Calculated properties

1. Sc5SiSe5 (C2/m): r2SCAN with the coupling to phonons Sommerfeld coefficient γ (r2SCAN, SOC-corrected where applicable) 6.97 mJ/(mol K²)
2. Sn2O3 (P21/c): HSE06 hybrid DFT computed Eg 2.48 eV
3. B1 CaPo: Boltzmann equation in r2SCAN fraction of the phonon thermal conductivity carried by interband tunneling at 300 K (r2SCAN BTE) 0.65 %, ratio of maximum to minimum directional lattice thermal conductivity at 300 K from the Boltzmann transport equation with the r2SCAN functional 1.00, minimum over directions of the lattice thermal conductivity κl at 300 K from r2SCAN Boltzmann transport 8.04 W/(m·K), average frequency-normalised phonon linewidth at 300 K (Boltzmann transport, r2SCAN) 2.23 %, average lattice thermal conductivity at 300 K from the Boltzmann transport equation with r2SCAN 8.04 W/(m·K), isotropically averaged lattice contribution to the thermal conductivity for a crystallite size of 50 nm at 300 K (DFT, r2SCAN) 3.4 W/(m·K)
4. HgAg2SiTe2Se2 (P1), no spin: HSEsol computed smallest direct band-gap energy Eg,dir 1.31 eV, theoretical density 6.43 g/cm^3
5. WSc2C2 (C2/m): r2SCAN meta-GGA ΔHf -0.49 eV atom⁻¹
6. RbSrNb2O6 (P4/mmm): r2SCAN meta-GGA ΔHf -2.94 eV atom⁻¹
7. MnP-type PtSi, no spin: r2SCAN meta-GGA theoretical density 12.29 g/cm^3, cohesive energy 5.85 eV atom⁻¹, density of states at the Fermi level 0.224 per eV per atom [measured: PtSi (orthorhombic, Pnma): density 12.4 g/cm³ (298 K)]
8. α-MnMoO4 (C2/m), gap: HSE06, wavelength: 193, period: 100, width: 30, height: 150: r2SCAN+U with the gap of HSE06, with independent particles film RI at 193 nm 2.21, extinction coefficient k of the film at 193 nm 1.32
9. ordered Zr0.5Ti0.5Pt3 (P63/mmc): r2SCAN meta-GGA modulus of elasticity in shear 112 GPa, Young modulus 293 GPa
10. FeMnLaSi2 (P4/nmm): r2SCAN meta-GGA incompressibility 91 GPa
11. Cd2MgS3 (Cmc21), (110) face: r2SCAN meta-GGA surface energy per unit area 0.49 J/m^2
12. Nb2B3 (Cmcm): G₀W₀@r2SCAN excited-electron lifetime at 2 eV from one-shot GW 12.5 fs, electron IMFP at 2 eV (G0W0) 6.8 nm, electron IMFP at 5 eV (G0W0) 1.1 nm, τh at 2 eV (G₀W₀) 14.6 fs, inelastic scattering length of holes at 2 eV in the G0W0 approximation 5.3 nm
13. Pd4RbSb12 (Im-3), (110) face: r2SCAN meta-GGA surface energy per unit area 0.45 J/m^2
14. In6Ni4Y (P-6m2), spin-orbit: if heavy: anisotropic Eliashberg theory in r2SCAN anisotropic Eliashberg Tc with the r2SCAN functional (incl. SOC correction, if any) 0.3 K
15. CdI2-type TiTe2: the Boltzmann equation for a metal (r2SCAN, scaled by Ziman's formula, with PBEsol's spin-orbit correction) phonon-limited resistivity at 77 K from the Ziman formula (r2SCAN, including any spin-orbit correction) 17.54 μΩ cm
16. Fe10V2Tb (Immm): r2SCAN meta-GGA incompressibility 134 GPa
17. MgRb4F6 (R-3c): r2SCAN+rVV10 modulus of elasticity in shear 19 GPa, Young modulus 48 GPa
18. NaCo2(SeO4)2(OH)·H2O (Cm): HSE06 hybrid DFT computed smallest direct band-gap energy Eg,dir 3.94 eV
19. Nb2Cu2O7 (C2/c): r2SCAN+U with the gap of HSE06, with independent particles extinction coefficient k of the film at 365 nm 0.02, film RI at 365 nm 2.32
20. rocksalt LiH: HSE06 hybrid DFT computed smallest direct band-gap energy Eg,dir 3.97 eV
21. Pr2Tb3Ga4 (P21/c): r2SCAN+rVV10 mean interband contribution to Im ε between 800 and 2500 nm 39.9, spectrally averaged (700–1350 nm) volume-normalised absorption of a small nanosphere in water 5.4 μm² per μm³, spectrally averaged (400–700 nm) volume-normalised absorption of a small nanosphere in water 22.7 μm² per μm³
22. SnSc2Te4 (C2/m): r2SCAN+rVV10 theoretical density 5.45 g/cm^3, E_hull (compound itself excluded from the hull) 31 meV atom⁻¹, cohesive energy 4.21 eV atom⁻¹
23. HfNb2Mo (Immm): r2SCAN+rVV10, from the optical spectrum Drude plasma frequency 6.09 eV
24. VLiF4 (P21/c): Boltzmann equation in r2SCAN fraction of the phonon thermal conductivity carried by interband tunneling at 300 K (r2SCAN BTE) 11.89 %, average frequency-normalised phonon linewidth at 300 K (Boltzmann transport, r2SCAN) 4.37 %
25. GdBaSb (I4/mmm): r2SCAN meta-GGA theoretical density 6.27 g/cm^3, E_hull (compound itself excluded from the hull) 18 meV atom⁻¹, cohesive energy 3.92 eV atom⁻¹, density of states at the Fermi level 0.72 per eV per atom
26. Ba3Ge2B6O16 (P-1): Boltzmann equation in the hybrid HSE06 coherence fraction κC/κL at 300 K (HSE06, BTE) 17.58 %, lattice thermal conductivity anisotropy ratio κ_max/κ_min at 300 K (BTE, HSE06) 2.02, phonon thermal conductivity κph in the direction where it is lowest, from the Boltzmann equation with HSE06 at 300 K 1.30 W/(m·K), mode-averaged relative phonon linewidth ⟨Γ/ω⟩ (HSE06 + BTE, 300 K) 2.42 %, Tr(κph)/3 at 300 K at the HSE06 level 2.13 W/(m·K)
27. Cu2GeSe4 (I-42m): r2SCAN+rVV10 incompressibility 45 GPa
28. Pb2Mg2Ba (P4/nmm): r2SCAN meta-GGA ΔHf -0.51 eV atom⁻¹
29. Ni4As3Se5 (R3): r2SCAN+rVV10 ΔHf -0.32 eV atom⁻¹
30. ZnScGe (P63/mmc): r2SCAN meta-GGA atomic volume 17.7 Å³/atom
31. AlZnAsS (R3m): r2SCAN's bands fitted to HSE06's (with spin-orbit coupling) HSE06+SOC band gap of the bands used 2.20 eV
32. IrZrSi (Pnma): r2SCAN meta-GGA theoretical density 10.75 g/cm^3, E_hull (compound itself excluded from the hull) -117 meV atom⁻¹, cohesive energy 7.03 eV atom⁻¹, density of states at the Fermi level 0.57 per eV per atom